Computed values

Q: What does r2SCAN give for Mg3CdO4 [Pm-3m] (-1% biaxial strain in the (111) plane) (remark: doubtful)?
A: The hole mass (harmonic mean over directions) is 0.724 m_e.

Task: estimate the r2SCAN result for La₄LuO₁₂Sc₃ [P1̄, #2].
Answer: hole mass (harmonic mean over directions) 1.151 m_e

Q: What does PBEsol give for a sheet of Sb2SeTe2 (+1.5% uniaxial strain along a shortest lattice vector, other dimensions held) (remark: doubtful)?
A: The hole mass (harmonic mean over directions) is 0.647 m_e.

Task: estimate the PBE result for manganese(IV) oxide [P4₂nm, #102] (remark: doubtful).
Answer: hole mass (harmonic mean over directions) 2.118 m_e

Q: What does revPBE+D3(BJ) give for lonsdaleite (carbon) ((0001) biaxial strain, ε = -0.8%)?
A: The hole mass (harmonic mean over directions) is 0.455 m_e, the energy relative to the unstrained cell is 3.024 meV/atom and the mean in-plane stress, positive in tension is -11.00 GPa.
Experimentally, unstrained C (diamond, Fd-3m) has a hole mass of 1.1 m_e (300 K).

Task: estimate the PBE result for AlBGa₂N₄ [Pm, #6] (-3% (001) biaxial strain, out-of-plane dimension fixed) (remark: doubtful).
Answer: hole mass (harmonic mean over directions) 0.610 m_e

Q: What does r2SCAN+rVV10 give for hexagonal InGaO3 [P63/mmc] (+1.5% uniaxial strain along [0001]) (remark: doubtful)?
A: The hole mass (harmonic mean over directions) is 1.696 m_e.

Q: What does PBEsol give for SnGeSiN4 [Pm] (-3.6% biaxial strain in the (100) plane, other dimensions held) (remark: doubtful)?
A: The hole mass (harmonic mean over directions) is 2.300 m_e.

Task: estimate the PW91 result for As₂Cu₃I₂Ta [Cmm2, #35] ((010) biaxial strain, ε = -0.75%).
Answer: hole mass (harmonic mean over directions) 0.496 m_e, energy relative to the unstrained cell 0.580 meV/atom and mean in-plane stress, positive in tension -0.490 GPa

Task: estimate the revTPSS result for AlBGaP₃ [C222₁, #20] (sheared by +4.5% between the [010] and [001] axes).
Answer: hole mass (harmonic mean over directions) 0.350 m_e

Q: What does mBJ give for In₂N₅Sc₃ [Immm, #71]?
A: The hole mass (harmonic mean over directions) is 0.603 m_e.

Q: What does PBE give for AlBNa₂O₆Zr [R3m, #160]?
A: The hole mass (harmonic mean over directions) is 1.846 m_e.

Q: What does PBEsol give for Al₃Ga₃In₂N₈ [Pm, #6]?
A: The hole mass (harmonic mean over directions) is 0.560 m_e.

Task: estimate the PBE result for CsF₆TiTl [P3m1, #156] (-3% axial strain along [112̄0] at fixed cross-section) (remark: doubtful).
Answer: hole mass (harmonic mean over directions) 2.658 m_e

Task: estimate the PBEsol result for Ge7Si5 [C2].
Answer: hole mass (harmonic mean over directions) 0.129 m_e

Q: What does LAK give for Mg₂S₃SeZn₂ [P3m1, #156] (remark: doubtful: the cell isn't fully relaxed)?
A: The hole mass (harmonic mean over directions) is 0.508 m_e.